Computed values

Crystal & Symmetry & Method & E_form [eV atom⁻¹] \\
\hline
Rb2SiH6 & Fm-3m & DFT-PBEsol & -0.23 \\